V3TeSe (Cmcm) by rev-vdW-DF2 (remark: doubtful) => electronic density of states near the Fermi level (within about 0.2 eV) 0.799 states/eV per atom